formula	symmetry	system	functional	remark	Eb (positive if bound) [eV]
Cu	Fm-3m, No. 225	Ta_Cu–Cl_Cu defect pair, 108-site supercell, pair separation 4.96 Å, ideal site separation 5.05 Å, 1 common host neighbor	r²SCAN	this method missed its lab check on indium's pairs in Cu and Ag; the interaction reaches far, so further shells and periodic images may matter	0.105